Task: estimate the scalar-relativistic r2SCAN result for an isolated pair of neutral Mn and Tl atoms (lowest electronic state found, head-on collision, by centre-of-mass energy) (remark: not checked against measurements; lacks spin-orbit coupling, which matters here).
Answer: apsis of the collision at 1 eV 2.123 angstrom, apsis of the collision at 3 eV 1.942 angstrom, apsis of the collision at 10 eV 1.698 angstrom, apsis of the collision at 30 eV 1.447 angstrom and apsis of the collision at 100 eV 1.145 angstrom

Task: estimate the ωB97M-V//ωB97X-D3(BJ) result for the gas-phase dissociative electron attachment e⁻ + GeH2Et2 → GeH2Et + C2H5⁻ (remark: not checked against measurements).
Answer: thermochemical threshold at 0 K 3.41 eV

Q: What does ωB97M-V//ωB97X-D3(BJ) give for the gas-phase dissociation AlF3(PMe3)⁻ (in loosely held pieces) → AlF2(PMe3) + F⁻ (remark: not checked against measurements; the ion is at best metastable; a dipole-bound anion wouldn't show in this basis)?
A: The D(0 K) is 3.46 eV.

Q: What does rev-vdW-DF2 give for Ta(NH3)Cl3 adsorbed on the nitrogen-terminated (10-11) face of epsilon-phase TaN (remark: this method missed its lab check)?
A: The formation energy ΔE_f with respect to solid tantalum and gaseous HCl, NH3 and H2 is -6.82 eV.

Q: What does PBEsol ΔSCF on r2SCAN+rVV10 geometries give for a Cl atom (bonded to Si of the surface) of reacted HfCl4 (split into Cl3Hf (on Si) and Cl (on Si)) on bare Si(111), with adatoms and rest atoms (2×2) (θ = 0.65 nm⁻²) (remark: not checked against measurements; the real surface's full reconstruction is left out; other products may be lower)?
A: The Cl 2p3/2 binding energy shift relative to Cl bonded to Hf in gas-phase HfCl4 is -2.26 eV.

Q: What does r2SCAN+rVV10 give for the reaction O-H* + Hf(NO3)4 → O-Hf(NO3)3* + HNO3 on Cu2O(100) with 5.6×10¹⁴ cm⁻² bridging OH (copper native oxide model) (lateral cell area: 1.43 nm²)?
A: The d_TS(H–O) of the bond formed in the reaction is 1.10 angstrom, the d_TS(Hf–O) of the bond formed in the reaction is 2.00 angstrom, the O–H separation at the saddle point for the bond that breaks is 1.36 angstrom, the shorter of the two scissile hafnium–oxygen bond distances at the transition state is 2.26 angstrom, the hafnium–oxygen distance in the transition state for the longer of the two such bonds broken in the reaction is 3.36 angstrom and the lower limit of the transition-state imaginary frequency is 28 1/cm.

Q: What does r2SCAN-D4/SMD//B3LYP-D4 give for the cleavage of the Si–Ge bond by HF in water for the SiH2(OH)-Ge(SiH3)3 cluster model of SiGe (3 added explicit waters, c(etchant) = 1 mol/L, along the associative path) (remark: this method missed its lab check; the change with temperature is unreliable; ωB97M-V's barriers for Ge and SiGe are far above those from measured etch rates)?
A: The log10 of the pseudo-first-order Eyring rate constant per bond in s⁻¹ at 80 °C and 1 mol/L etchant is 4.1.

Task: estimate the rev-vdW-DF2//r2SCAN+rVV10 result for the reaction O-[C4H12NSi]* + Ru(dmpd)2 → O-Ru(dmpd)* + [C4H12NSi]dmpd (Ru(dmpd)2 = bis(2,4-dimethylpentadienyl)ruthenium) at a full inhibitor layer of bis(dimethylamino)dimethylsilane (bound by SiMe2(NMe2)2 + H* → SiC4H12N* + C2H7N; 2.1 per nm²) on amorphous SiO2 with 4.1 OH per nm² (1.45 nm² cell) (remark: not checked against measurements; a higher saddle may lie on the way; a spectator ligand has slipped on or left its metal; one patch of a glass that a learned potential made; the slab has a lower form).
Answer: TS energy relative to separated reactants 3.86 eV and transition-state energy relative to the adsorbed state 4.68 eV

Task: estimate the rev-vdW-DF2 result for substitutional O at a top-layer Si site of Ni/Si-terminated NiSi(111) (unit cell with b < a < c, O leaves the site during geometry optimization) (remark: this method missed its lab check on pure metals).
Answer: O_Si defect formation energy with chemical potentials from gas-phase H2O minus H2 for O and the elemental solid for Si 0.42 eV

Task: estimate the DFT-r2SCAN result for the β-Sn (323) twin boundary (remark: r2SCAN puts another bulk phase lower; a lower structure may exist; may depend on the cell's size; the boundary is a wide layer).
Answer: shortest Sn–Sn interatomic distance 2.91 angstrom

Task: estimate the DFT-r2SCAN result for an O atom (bonded to 2 In, 1 Ga and 1 Zn; 3.10 Å from the defect) at an O vacancy holding two H (charge 0; as two H on metals; the missing O was bonded to 3 In; nearest metals In at 2.1 Å, In at 2.1 Å, In at 2.1 Å, Ga at 3.2 Å and Zn at 3.7 Å) in amorphous In-Ga-Zn-O (In:Ga:Zn = 1:2:1) (remark: not checked against measurements; a learned potential made the glass; with the core hole its sign may differ).
Answer: initial-state O 1s core-level binding energy shift relative to the O average in the defect-free film 0.02 eV and change in the atom's initial-state O 1s binding energy on introducing the defect -0.07 eV

Task: estimate the transition-state theory on r2SCAN+rVV10 result for the reaction O-[C3H9Si]* + MoO2Cl2 → O-MoO2Cl* + [C3H9Si]Cl at a full inhibitor layer of (dimethylamino)trimethylsilane (bound by SiMe3(NMe2) + H* → SiC3H9* + C2H7N; 3.0 per nm²) on m-ZrO2(-111) hydroxylated with 4.5 bridging OH nm⁻² (1.33 nm² surface unit cell, gas-phase pressure of 10 Pa) (remark: not checked against measurements; from a constrained structure, not a true saddle; the top may be a constrained point on the way into the layer; with estimated vibrations).
Answer: log10 of net reaction events per site per second at 250 °C, disregarding competing reactions -8.3, log10 of net reaction events per site per second at 400 °C, disregarding competing reactions -6.8 and log10 of net reaction events per site per second at 550 °C, disregarding competing reactions -5.8